HSE06 hybrid DFT run on Zr₆AlGaSe₂ (Amm2, no. 38) finished: computed bandgap = 0.00 eV
r2SCAN meta-GGA run on Co4Ag5Cu3 (P3m1) finished: density of states within about 0.4 eV of the Fermi energy = 0.557 states/eV per atom, DOS spin polarization near EF = -52.00 %, maximum spin magnetic moment on a single atom = 2.088 μ_B
r2SCAN meta-GGA run on La₆GaSb₂, (101̄0) thin film, roughly 15 angstroms thick, using the ordered phase's crystallographic axes finished: work function = 2.96 eV
DFT (PBEsol) run on Ca₂HfPt₇P₃ (I4̄m2, no. 119), Ca_Pt⁰ defect (site 3 of 4), periodic cell with 26 atoms finished: density of states within about 0.4 eV of the Fermi energy = 0.360 states/eV per atom
r2SCAN meta-GGA run on Sc₂HfIn (110) (P4/mmm, no. 123), 4.6 Å thick film finished: surface energy = 1.21 J m⁻²
HSE06 hybrid DFT run on TiNi₃Zn₂ (P3̄m1, no. 164) finished: density of states within about 0.4 eV of the Fermi energy = 0.506 states/eV per atom
HSE06 hybrid DFT run on Pt₃Cu (R3̄m, no. 166) finished: computed bandgap = 0.00 eV
r2SCAN meta-GGA run on MgYNi2Si2 (P-3m1), (11-20) surface, 8.1 Å film finished: work function = 4.18 eV